First-principles data

β-gallium oxide, (In_Ga + O_i) complex, charge -2, on the O site with 3 Ga at 1.84 to 1.94 Å and the Ga site with 6 O at 1.94 to 2.07 Å, atom: Ga with 5 O at 1.88 to 1.94 Å, 1.9 Å from the defect by r2SCAN ΔSCF (remark: such values missed their lab check, which had only other elements) -> Ga 2p core-level shift relative to the same site in the perfect crystal -1.13 eV, Ga 2p XPS chemical shift vs. the mean of all gallium sites in the defect-free crystal -1.09 eV, initial-state Ga 2p binding-energy shift with respect to the corresponding site in the pristine crystal -1.12 eV, screening contribution to the Ga 2p binding-energy shift with respect to the corresponding site in the pristine crystal -0.01 eV
RhSi (rhodium silicide) [P213], B20 structure, (001)[110] shear, other stresses relaxed by DFT-r2SCAN -> normal strain εn across the shear plane at γ = 1.4% 0.0 %, normal strain εn across the shear plane at γ = 3.5% 0.1 %, normal strain εn across the shear plane at γ = 7% 0.3 %, normal strain εn across the shear plane at γ = 10.5% 0.8 %, normal strain εn across the shear plane at γ = 14% 1.4 %, normal strain εn across the shear plane at γ = 17.5% 2.2 %
TiAl3 (titanium trialuminide) [I4/mmm], Mo diffusion via vacancies, starting from Mo_Al + V_Al, lowest-energy pair with Mo moved to the Ti site by PBEsol on r2SCAN geometries (remark: the same calculation in r2SCAN missed its lab check; a lower, disordered structure isn't counted; an upper bound) -> extrinsic diffusion activation energy (fixed vacancy concentration) 0.84 eV
OH-terminated α-cristobalite SiO2(101) with 4.9 single Si-OH groups per nm², band of the O-H stretch of weakly hydrogen-bonded OH bonded to Si (one mode per cell) at the reacting site before the step O-HfCl3* + H → O-HfCl2* + HCl (earlier: HfCl4 binds at O-H and loses Cl as HCl), simulation cell of 1.6 nm² by r2SCAN+rVV10 -> mean length of the bonds involved in the stretch 0.963 angstrom, interatomic force constant along the bond axis, from the Cartesian Hessian 48.8 eV/Å², hydrogen-bonded H···Cl separation 2.59 angstrom
amorphous In-Ga oxide (In:Ga = 1:5), O atom (bonded to 1 In and 2 Ga; 2.40 Å from the defect) at an O vacancy holding one H (charge +1; as H on metal; the missing O was bonded to 3 Ga; nearest metals Ga at 1.9 Å, Ga at 2.1 Å, Ga at 2.4 Å, Ga at 3.4 Å and Ga at 3.6 Å) by LAK on r2SCAN geometries (remark: such values missed their lab check; a learned potential made the glass; includes a lasting rearrangement of the glass) -> ¹⁷O quadrupole coupling C_Q (eQV_zz/h) 6.69 MHz
amorphous 2:1:3 indium-gallium-zinc oxide, Ga atom (bonded to 4 O at 1.84 to 1.88 Å), undefected host, quenched structure no. 6 by LAK on r2SCAN geometries (remark: such values missed their lab check; a learned potential made the glass) -> ⁷¹Ga quadrupole coupling constant (C_Q) 8.6 MHz
HfO2 (polar orthorhombic, No. 29) doped with Y and Ta on 6.25% and 6.25% of the cation sites respectively, film orientation (001), biaxial strain 0%, one Hf28Y2Ta2O64 SQS, switching path: uniform, polar ↔ spacer layer swap by DFT-PBEsol (remark: the same calculation in r2SCAN+rVV10 missed its lab check; real films switch at far lower fields) -> forward intrinsic coercive field (maximum-slope estimate from the switching path) 15.2 MV/cm, ideal coercive field from the steepest point of the switching energy profile, backward 14.9 MV/cm
amorphous SiBCN containing 8 atomic percent hydrogen (modeled as Si28B24N54C8H10), reaction B-N + HBr → B-Br + H-N of one molecule with one B-N bond, cleaving one typical 1.43 Å bond, attacked B center with 2 N and 1 C ligands, leaving N linked to 2 B and 1 Si, angles to the bond at the leaving atom 107° and 120° by transition-state theory on r2SCAN+rVV10 (remark: not checked against measurements; the glass is a bond-switching model; this glass's gap and easiest reactions may be those of defects; may be several orders of magnitude too high; the highest of 2 saddles; the attacked bond doesn't fully break; no tunnelling or back reaction) -> log10(k/s⁻¹) at 25 °C, with the molecule already next to the bond -38.6, log10 of the rate in s⁻¹, normalized per bond, at the equilibrium gas loading for 1 bar and 25 °C -38.6
an extra Mo atom in amorphous CaMgSi2O6, charge +4, Fermi level at mid-gap, mean over cells' lowest sites by PBEsol on r2SCAN geometries (remark: not checked against measurements; a learned potential made the glass) -> solution energy relative to bulk Mo 2.88 eV, solution energy relative to a free molybdenum atom -4.23 eV
the aqueous equilibrium [NbO(C6H5O2)(OH)2(H2O)] + C6H6O2 ⇌ [Nb(C6H4O2)(C6H5O2)(OH)2(H2O)] + H2O, ligand, in any protonation state: catecholate by r2SCAN-D4/SMD//B3LYP-D4 with no outer waters (remark: not checked against measurements, and ωB97M-V/SMD's mean absolute error on binding constants is 9.3 log units) -> log10 equilibrium constant (25 °C) 3.6
amorphous gallium-zinc oxide (2:1 Ga:Zn), Ga atom (bonded to 4 O; 3.82 Å from the defect) at interstitial H (charge -1; as a hydroxyl; nearest metals Ga at 2.5 Å, Ga at 2.5 Å, Ga at 2.6 Å, Ga at 3.0 Å and Ga at 3.1 Å) by LAK on r2SCAN geometries (remark: such values missed their lab check; a learned potential made the glass; metals trap two of the electrons; includes a lasting rearrangement of the glass) -> ⁷¹Ga quadrupole coupling constant (C_Q) 19.5 MHz
individual nickel adatom on the surface of monolayer 1T-PtS2 by r2SCAN+rVV10 (remark: this method missed its lab check on metal adatoms) -> energy of adsorption from the free atom (negative for stable adsorption) -2.923 eV
amorphous 4:1:1 indium-gallium-zinc oxide, Zn atom (bonded to 4 O; 3.11 Å from the defect) at an O vacancy (charge 0; the missing O was bonded to 2 In and 1 Ga; nearest metals In at 1.3 Å, In at 1.9 Å, Ga at 2.6 Å, Zn at 3.1 Å and In at 3.9 Å) by LAK on r2SCAN geometries (remark: such values missed their lab check; a learned potential made the glass) -> C_Q (e²qQ/h) of ⁶⁷Zn -28.8 MHz
amorphous In-Ga oxide (In:Ga = 1:2), O atom (bonded to 3 In at 2.04 to 2.16 Å), defect-free, quenched sample 4 by LAK on r2SCAN geometries (remark: such values missed their lab check; a learned potential made the glass) -> ¹⁷O quadrupole coupling C_Q (eQV_zz/h) 4.57 MHz
cubic aluminum arsenide, Ni_i defect, neutral charge state by r2SCAN + T-matrix (remark: not checked against measurements) -> frequency of the lowest phonon-scattering resonance, sharp or broad, determined from scattering phase shifts 1.9 THz
AlN(0001) with 75% of the surface Al atoms terminated by OH and 25% by H2O, after adsorption of 8.0 HF/nm², cell area 1.00 nm² by r2SCAN+rVV10 (remark: a rebuilt layer, which a real surface needn't reach; the polar slab has an unscreened field; the starting surface has a lower form) -> Bader charge state (average net charge) of newly added H attached to 1 N 0.38 e, r(H-N), average bond length for added H atoms bonded to 1 N 1.020 angstrom
amorphous 1:3:6 indium-gallium-zinc oxide, Zn atom (bonded to 4 O at 1.95 to 2.06 Å), undefected host, quenched structure no. 8 by r2SCAN with semicore states (remark: such values missed their lab check; a learned potential made the glass) -> C_Q (e²qQ/h) of ⁶⁷Zn 9.5 MHz
luzonite Ga0.75Al0.25As, Ag_Ga defect, chemically ordered alloy by DFT-HSE06 -> photoluminescence linewidth at room temperature for recombination of a conduction-band electron with the defect in charge state -1 0.18 eV
SiMe2(NMe2)2 adsorbed on bare TiN(111), ending in Ti, molecular adsorption, coverage 1.08 nm⁻² by vdW-DF2 (remark: the same calculation in r2SCAN+rVV10 missed its lab check; at best metastable, as a reacted form is lower in r2SCAN+rVV10) -> adsorption energy (negative if bound) -0.71 eV
HI* + O* → OH* + I* on CoSi2 (110), mixed Co–Si terminated surface by harmonic transition-state theory on rev-vdW-DF2 (remark: this method missed its lab check on barriers) -> log10 of the reverse rate coefficient in s⁻¹ per surface site at 300 °C, for unit coverages of the reacting species 8.2
tetragonal germanium dioxide, Os_Ge defect, total magnetic moment 0 μB for q = +2 and 1 μB for q = +1 by DFT-r2SCAN (remark: such barriers missed their lab check, and real ones can be far lower) -> classical barrier for electron capture at charge state +2 (configuration-coordinate diagram) 0.91 eV, Marcus barrier for electron capture in charge state +2 0.98 eV, classical h⁺ capture barrier (CCD curve crossing, q_initial = +1) 0.07 eV, non-radiative hole-capture barrier by Marcus theory, starting from charge state +1 0.07 eV
Ge-doped GaSb (F-43m, 5.5×10²⁰ cm⁻³, 3.12% of Sb sites substituted), neutral dopant in a periodic supercell, lattice parameters fixed at undoped r2SCAN+rVV10 values, -43m site symmetry by DFT-r2SCAN (remark: not checked against measurements) -> mean bond distance between the germanium atom and its first neighbours 2.458 angstrom, displacement of the Ge atom from its ideal lattice site 0.00 angstrom, mean nearest-neighbour distance at the substitution site in the pristine host 2.643 angstrom
bare α-Al2O3(0001), reaction SiH4 → SiH3* + H* (dissociative adsorption), simulation cell of area 1.37 nm² by transition-state theory on rev-vdW-DF2//r2SCAN+rVV10 (remark: r2SCAN+rVV10 missed its lab check on barriers; other bonds change too) -> lg(k/s⁻¹) for passage over the barrier from the adsorbed state at 300 °C 9.0, lg(k/s⁻¹) for passage over the barrier from the adsorbed state at 400 °C 9.3
a (111) superlattice of perovskite CaTiO3 and CaHfO3, 2 and 2 cation planes in turn, stress-free, space group Pc, pseudocubic axes a ≤ b ≤ c by PBEsol on r2SCAN+rVV10 geometries (remark: this method missed its lab check) -> clamped-ion permittivity ε∞,a 5.23, relative permittivity at optical frequencies for E ∥ b 5.27, c-axis electronic dielectric constant 5.27
an O vacancy near the interface of amorphous ZrO2 on amorphous Al2O3, 1.9 Å into the amorphous Al2O3 from interface 1, at a site bonded to 3 Al by DFT-HSE06 (remark: one site in one model; a metastable level; includes a wider rearrangement of the stack; not converged with the cell's size; this method missed its lab check; includes rebonding) -> vertical transition level relative to the a-ZrO2 valence band maximum, q = +1 → 0 4.67 eV, ionic relaxation energy in charge state 0 after a vertical transition from charge state +1 1.69 eV, vertical transition level relative to the a-ZrO2 valence band maximum, q = 0 → +1 1.51 eV, ionic relaxation energy in charge state +1 after a vertical transition from charge state 0 1.47 eV, total mass-weighted displacement, +1/0 10.0 amu^½ Å
amorphous gallium-zinc oxide (1:5 Ga:Zn), Zn atom (neighbours O at 1.91, 1.93, 2.01 and 2.01 Å; nearest metal Zn at 2.77 Å; 2.27 Å from the defect) at interstitial H (charge +1; as a hydroxyl; nearest metals Zn at 2.3 Å, Zn at 2.5 Å, Zn at 2.5 Å, Zn at 2.6 Å and Zn at 2.7 Å) by DFT-r2SCAN (remark: not checked against measurements; a learned potential made the glass; without the cell's charged background, about 0.2 eV higher per unit of positive charge; with the core hole its sign may differ) -> initial-state Zn 1s core-level shift (CLS) from the mean Zn binding energy in the defect-free film -0.12 eV, change in the atom's initial-state Zn 1s binding energy on introducing the defect 0.49 eV
surface reaction MoO2Cl2_ads → MoOCl2_ads + O_ads on Mo(321) with 12.6 × 10¹⁴ cm⁻² of preadsorbed NH, A = 1.11 nm² by r2SCAN+rVV10//rev-vdW-DF2 (remark: the same calculation in rev-vdW-DF2 missed its lab check on clean surfaces' barriers; the barrier may be far too high, as the path may not begin at the reactant's lowest pose; the layer rearranges into a higher form than its reference, and a lower one may exist; the barrier may be far too high, as the top wasn't joined to the reactant; no saddle, as the path falls straight to the products) -> apparent barrier along the proposed path, referenced to the gas-phase reactant -3.30 eV
amorphous 1:2:1 indium-gallium-zinc oxide, O atom (bonded to 1 In, 1 Ga and 2 Zn; to 1 Ga and 2 Zn without the defect; 3.66 Å from the defect) at interstitial H (charge -1; as a hydroxyl; nearest metals Zn at 2.5 Å, Zn at 2.5 Å, Ga at 2.6 Å, Ga at 2.6 Å and Ga at 2.9 Å) by DFT-r2SCAN (remark: such values missed their lab check; a learned potential made the glass; metals trap two of the electrons, and in HSE06 such forms are almost never as stable as charge +1; includes a lasting rearrangement of the glass; the sign means little, as η is near 1) -> ¹⁷O quadrupole coupling C_Q (eQV_zz/h) -2.90 MHz, electric field gradient asymmetry parameter 0.99
one F atom replacing one O atom in amorphous In-Zn oxide (In:Zn atomic ratio 1:5), averaged over sites by HISS (remark: a learned potential made the glass; not checked against measurements; a lower hop is often missed; one hop doesn't show how mobile it is; the sites that gave a value needn't be typical) -> minimum F jump barrier, charge state +1 1.65 eV
gas-phase protonolysis VOCl3 + CH3CH(CH3)OH → VO(CH3CH(CH3)O)Cl2 + HCl by ωB97X-D3(BJ) -> molar activation entropy from infinitely separated reactants along the singlet reaction path at 1 bar and 298 K -176.8 J/(mol K), ZPVE term in the enthalpy barrier for the singlet channel with respect to infinitely separated reactants -10.5 kJ/mol
diamond(111), with one H on each top C atom, after adsorbing 2.3 O per nm², reaction H2O(g) → O(surface) + H2(g), 0.88 nm² cell by (RPA+rSE)@PBEsol//r2SCAN+rVV10 (remark: r2SCAN+rVV10 missed its lab check on metals) -> cumulative average reaction energy up to this coverage, starting from zero 0.65 eV
clean (111) surface of iridium, band of the symmetric N-H stretch of NH2 bonded to two Ir (2 modes per cell) at the reacting site after the step N2H4 → NH2* + NH2* (N2H4 dissociates at its N-N bond), simulation cell of 1.0 nm² by r2SCAN+rVV10 (remark: the product may have lower forms) -> mean length of the bonds involved in the stretch 1.016 angstrom, interatomic force constant along the bond axis, from the Cartesian Hessian 40.2 eV/Å²